According to RPBE on rescaled rev-vdW-DF2 geometries, stepped Ru(10-15) with one Ru atom at a depth of 3.9 Å replaced by Cl (remark: the same calculation in rev-vdW-DF2 missed its lab check on pure metals) has an incorporation energy of Cl in place of Ru (Cl supplied by gaseous HCl minus ½ H2, displaced atom going to crystalline Ru) of 4.76 eV. According to transition-state theory on optB88-vdW//r2SCAN+rVV10, 1,3-diisopropylimidazol-2-ylidene adsorbed on a-SiO2 slab with 4.1 surface OH per nm² (A = 1.45 nm² per cell) (remark: not checked against measurements; one patch of a glass that a learned potential made; the slab has a lower form) has an Arrhenius activation energy for molecular desorption (250 °C) of 1.74 eV, a common logarithm of k_des in s⁻¹ for the molecularly adsorbed species leaving intact at 150 °C of -2.5, a common logarithm of k_des in s⁻¹ for the molecularly adsorbed species leaving intact at 250 °C of 1.5, a common logarithm of k_des in s⁻¹ for the molecularly adsorbed species leaving intact at 350 °C of 4.2 and a common logarithm of k_des in s⁻¹ for the molecularly adsorbed species leaving intact at 450 °C of 6.1. According to r²SCAN, a Zn atom (bonded to 4 O; 2.36 Å from the defect) at interstitial H (charge -1; as a hydroxyl; nearest metals Zn at 2.4 Å, Zn at 2.4 Å, Zn at 2.4 Å, Zn at 2.9 Å and Zn at 3.0 Å) in InGaZnO4 in the amorphous state (remark: such values missed their lab check; a learned potential made the glass; metals trap two of the electrons, and in HSE06 such forms are almost never as stable as charge +1; includes a lasting rearrangement of the glass; the sign means little, as η is near 1) has a C_Q (e²qQ/h) of ⁶⁷Zn of -19.9 MHz and an asymmetry η_Q of the quadrupole coupling tensor of 0.94. At the HSE06-D3(BJ)//r2SCAN+rVV10 with a ωB97M-V cluster correction level, the etch step (*Ge)(*GeH)(*Si)SiF + HF(g) + H2O(g) → (*Ge)(*GeH)SiF2 + *SiH + H2O(g) (HF breaking the Si-Si back bond, with H2O as the proton's relay) on Si0.5Ge0.5(100)-(2×1), with one H on each dimer atom (at the Si that starts bonded to F at 1.61, Si at 2.36, Ge at 2.40 and Ge at 2.46 Å, whose 2.36 Å bond breaks, 1.22 nm² cell) (remark: r2SCAN+rVV10 missed its lab check on barriers; one random arrangement of the alloy) shows an E_act (adsorbed reactants → TS) of 1.30 eV, a transition state energy E_TS referenced to the free reactants of 0.49 eV and a reverse activation energy relative to the adsorbed products of 1.80 eV.